r2SCAN run on orthorhombic PrKF4 (Pnma, no. 62), at 300 K finished: size of cubic forces relative to harmonic forces in per cent for classical thermal motion = 20, percentage share of four-phonon interactions in the scattering of heat-conducting phonons = 7, wave-like tunneling share of κL in percent = 13
r²SCAN+U run on CoFeTa4O12 (Cmmm), at 300 K finished: size of cubic forces relative to harmonic forces in per cent for classical thermal motion = 14, percentage share of four-phonon interactions in the scattering of heat-conducting phonons = 12, wave-like tunneling share of κL in percent = 10